Within ωB97X-D3(BJ), gaseous P(NMe2)3 (name: tris(dimethylamino)phosphine) is found to have a shortest central atom–ligand distance d(P–N) of 1.694 Å, a longest P–N distance from the central atom to a ligand of 1.734 Å, a minimum bond angle θ(N–P–N) of 98 deg and a ∠(N–P–N)_max of 110 deg.